{"formula": "NaAlSi", "sg": "P4/nmm", "case": "(100) surface, 8.2 Å film", "xc": "DFT-PBEsol", "E_vac − E_CBM [eV]": 3.28}
{"formula": "HfZrO4", "sg": "Pc", "case": "(010) surface, 15.0 Å film", "xc": "DFT-PBE", "E_vac − E_CBM [eV]": 3.58}
{"formula": "(0 1 0)-oriented ZnGeN2 surface", "sg": "P2_1/c", "case": "9.6 Å thick film", "xc": "RPBE", "E_vac − E_CBM [eV]": 3.95}
{"formula": "Sn2ZrS6", "case": "neutral vacant Sn site (VSn) in a sheet, supercell size: 27 atoms", "xc": "DFT (r2SCAN)", "remark": "doubtful", "E_vac − E_CBM [eV]": 5.27}
{"formula": "InTeI", "sg": "P2_1/c", "case": "isolated sheet, 2 monolayers", "xc": "PBE+D3(BJ)", "E_vac − E_CBM [eV]": 4.16}
{"formula": "CrCl3", "case": "isolated sheet", "xc": "WC", "E_vac − E_CBM [eV]": 4.96}
{"formula": "(11-20)-oriented RbAsF6 surface", "sg": "R-3", "case": "3.9 Å thick film", "xc": "DFT-PBE", "E_vac − E_CBM [eV]": 3.81}
{"formula": "CsKSiF6", "sg": "F-43m", "case": "(110) surface, 6.1 Å film", "xc": "DFT-PBEsol", "E_vac − E_CBM [eV]": 1.16}
{"formula": "(1 0 0)-oriented LaSi2NbO8 surface", "sg": "I-4m2", "case": "10.3 Å thick film", "xc": "DFT-PBEsol", "E_vac − E_CBM [eV]": 4.47}
{"formula": "ordered Cs0.5K0.5Br", "case": "film with its surfaces parallel to the (11-20) planes, ~7 Å thick", "xc": "DFT-PBE", "E_vac − E_CBM [eV]": 1.57}
{"formula": "chalcopyrite AgInSe2", "sg": "I-42d", "case": "(110) surface, 6.4 Å film", "xc": "rev-vdW-DF2", "E_vac − E_CBM [eV]": 4.51}
{"formula": "(0 1 0)-oriented Ta2O5 surface", "sg": "Cmmm", "case": "6.6 Å thick film", "xc": "HSE06@PBE", "E_vac − E_CBM [eV]": 3.06, "experiment": "Ta2O5 (phase not stated): electron affinity = 3.3 eV"}
{"formula": "HfSiO4", "sg": "Cmmm", "case": "(010) surface, 6.6 Å film", "xc": "rSCAN", "E_vac − E_CBM [eV]": 4.99}
{"formula": "(1 0 0)-oriented ordered Hf0.5Zr0.5S2 surface", "sg": "I-4m2", "case": "7.6 Å thick film", "xc": "SCAN", "E_vac − E_CBM [eV]": 4.92}
{"formula": "diamond (C)", "case": "(1 1 1) facet, H-terminated 10.3 Å slab", "xc": "DFT-PBE", "E_vac − E_CBM [eV]": 0.83}
{"formula": "AlBCO", "sg": "P3m1", "case": "sheet, 3 layers", "xc": "DFT (LDA)", "remark": "doubtful", "E_vac − E_CBM [eV]": 3.39}
{"formula": "MoW2Te3Se3", "case": "isolated sheet", "xc": "DFT-PBE", "remark": "doubtful", "E_vac − E_CBM [eV]": 3.80}
{"formula": "LiBiBr4", "sg": "C2/m", "case": "sheet, 1 layer", "xc": "DFT (r2SCAN)", "E_vac − E_CBM [eV]": 4.37}
{"formula": "GeSe", "case": "sheet", "xc": "DFT-PBEsol", "E_vac − E_CBM [eV]": 3.81}
{"formula": "(0 1 0)-oriented CdNaSb surface", "sg": "Pnma", "case": "11.8 Å thick film", "xc": "DFT (LDA)", "E_vac − E_CBM [eV]": 3.93}
{"formula": "(1 0 0)-oriented PdSeS surface", "sg": "Pca2_1", "case": "5.8 Å thick film", "xc": "DFT-PBE", "E_vac − E_CBM [eV]": 4.66}
{"formula": "(1 1 0)-oriented cristobalite-like GeSe2 surface", "sg": "I-42d", "case": "8.2 Å thick film", "xc": "DFT-PBEsol", "E_vac − E_CBM [eV]": 4.58}
{"formula": "(11-20)-oriented w-InN surface", "case": "3.6 Å thick film", "xc": "DFT-PBEsol", "E_vac − E_CBM [eV]": 4.45, "experiment": "InN (P63mc): electron affinity = 5.8 eV (approximate)"}
{"formula": "ordered W0.5Mo0.5O3", "sg": "Pm", "case": "isolated sheet, number of layers: 1", "xc": "DFT (LDA)", "remark": "doubtful", "E_vac − E_CBM [eV]": 7.37}
{"formula": "(0 1 0)-oriented ordered RbCsSe1.5S1.5 surface", "sg": "Cm", "case": "11.9 Å thick film", "xc": "DFT (LDA)", "E_vac − E_CBM [eV]": 3.57}
{"formula": "AlNbO4", "sg": "Pbcn", "case": "(010) surface, 5.6 Å film", "xc": "DFT-PBEsol", "E_vac − E_CBM [eV]": 3.55}
{"formula": "(1 0 0)-oriented AlLiBr4 surface", "sg": "Cmmm", "case": "16.8 Å thick film", "xc": "PW91", "E_vac − E_CBM [eV]": 5.36}
{"formula": "(11-20)-oriented CaFCl surface", "sg": "P6_3/mmc", "case": "5.9 Å thick film", "xc": "DFT (r2SCAN)", "E_vac − E_CBM [eV]": 1.22}
{"formula": "(1 0 0)-oriented Zn4ScNaN4 surface", "sg": "P2/m", "case": "11.5 Å thick film", "xc": "DFT-PBEsol", "E_vac − E_CBM [eV]": 2.89}
{"formula": "(0 1 0)-oriented ordered GaP0.4As0.4Sb0.2 surface", "sg": "Cm", "case": "8.0 Å thick film", "xc": "DFT-PBEsol", "E_vac − E_CBM [eV]": 4.10}
{"formula": "(10-10)-oriented ordered Si0.5Sn0.5 surface", "sg": "P6_3mc", "case": "H-terminated 11.0 Å slab", "xc": "DFT (r2SCAN)", "E_vac − E_CBM [eV]": 3.57}
{"formula": "Al2AsBi", "sg": "R3m", "case": "(11-20) surface, 8.4 Å film", "xc": "hybrid DFT (HSE06)", "E_vac − E_CBM [eV]": 3.79}